First-principles data

AlCo$_3$Lu$_2$ [#166] was studied in r²SCAN, where its ΔE$_f$ equals -0.3 eV per atom.